Calculated properties

* Cu3Pt (I4/mmm): r2SCAN V/N 12.5 Å^3/atom